First-principles data

According to LAK on r2SCAN geometries, a Ga atom (bonded to 4 O; 3.79 Å from the defect) at an O vacancy (charge 0; the missing O was bonded to 2 Ga and 1 Zn; nearest metals Zn at 1.6 Å, Ga at 1.6 Å, Ga at 2.7 Å, Zn at 3.7 Å and Ga at 3.7 Å) in amorphous Ga-Zn oxide (Ga:Zn = 1:1) (remark: such values missed their lab check; a learned potential made the glass) has a ⁷¹Ga NMR quadrupolar coupling parameter C_Q of 12.4 MHz.

At the DD-RSH-CAM level, a tantalum-for-zirconium substitution in monoclinic zirconium oxide (P2_1/c) (remark: spin-orbit coupling matters here, and is left out; less sure for a partly filled d or f shell; a lower state may be missing; this method missed its lab check) shows a (0/+1) thermodynamic transition level above the valence band edge of 5.24 eV, a donor ionization energy (0/+1) of 1.05 eV, an acceptor ionization energy (−1/0) of 5.96 eV and a (−1/0) thermodynamic transition level below the conduction band edge of 0.33 eV.

According to DFT (r2SCAN), an extra Mo atom in amorphous In2O3 (charge 0, mean over cells' lowest sites) (remark: this method missed its lab check; a learned potential made the glass; charge or spin leaves the guest in some cells) has a shortest Mo–X distance (X = any atom) of 1.97 Å.

At the r2SCAN-D4//ωB97X-D3(BJ) level, the exit-channel complex of the gas-phase MoF6 + Al(CH3)2Cl → MoClF5 + Al(CH3)2F ligand exchange (singlet) (remark: not checked against measurements) shows an enthalpy relative to the separated reactants at 298 K of -58.8 kJ mol⁻¹.